DFT results

Si3C2Ge (I-4m2), -0.8% uniaxial strain along [110] by PET-OMAD-S (machine-learned potential) => cell volume per atom 13.1 Å³/atom
h-BN (P6_3/mmc), -2% uniaxial strain along [11-20] by rev-vdW-DF2 => CBM effective mass 0.53 mₑ
Bi (Pmma), started as P2/m by r²SCAN+D3(BJ) => mean carrier speed at the Fermi energy 16.00 10⁵ m/s
RuSi2 (Fm-3m) by r2SCAN => cell volume per atom 14.9 Å³/atom
TiN, +2% uniaxial strain along [001] by PBE+D3(BJ)-ATM => density of states at the Fermi level 0.423 states/eV per atom, mean carrier speed at the Fermi energy 7.104 10⁵ m/s, E(ε) − E(0) 6.779 meV atom⁻¹, uniaxial stress (+ tensile, − compressive) 10.95 GPa
NiPd (P-6m2) by PBE (remark: doubtful) => mean carrier speed at the Fermi energy 1.928 10⁵ m/s
InAl2AsBi2 (Cm) by PBEsol (remark: doubtful) => shear modulus (VRH average) 23.33 GPa, E_VRH 60.08 GPa, Voigt-Reuss-Hill Poisson ratio ν_VRH 0.288, polycrystalline longitudinal sound velocity 3.600 km s⁻¹, speed of sound (shear waves, polycrystal) 1.965 km s⁻¹, Debye temperature (elastic) 209.3 K
LiCSe2 (P2_1/c) by LAK => reciprocal of the direction-averaged inverse hole effective mass 0.902 mₑ
L10 MnPd, +3.6% shear strain between [100] and [001] by PBE (remark: doubtful: the run may have ended in a false, metastable or unconverged electronic or spin state) => average DOS within approximately ±0.4 eV of the Fermi level 0.477 states/eV per atom
FeCo3B4 (Pm), +1% uniaxial strain along [001] by PBE => first-shell B bond distance (max.) 1.828 Å, average lateral strain -0.306 %
KLaZrO4 (P4/nmm) by MACE-MPA-0 (machine-learned potential) => cell volume per atom 16.5 Å³/atom
Al2InGaO6 (P-3m1) by LDA => computed smallest direct gap 2.974 eV
LuYAl2O6 (Pmma), Pmma order with 33% unlike pairs by HSE06 (remark: doubtful: it includes the strain energy of another functional's geometry) => energy relative to the ordered Imm2 structure 0.699 meV atom⁻¹
Ta3SnS6 (P6_3/mcm), -2% biaxial strain in the (0001) plane by PBE => cell volume per atom 20.8 Å³/atom
TiMoTe4 (P21/m) by PBE+D3(BJ) => average DOS within approximately ±0.4 eV of the Fermi level 0.456 states/eV per atom
Ga2Al2Sb3As (Fmm2) by PET-OMat-S (machine-learned potential) => cell volume per atom 28.4 Å³/atom